Simulation summary

Si₁₃C [I4̄m2, No. 119] by r²SCAN => average volume per atom 19 Å^3/atom
Nb₂Mo₂CN₃ [P3m1, No. 156], at 1.5 GPa by r²SCAN => average volume per atom 11 Å^3/atom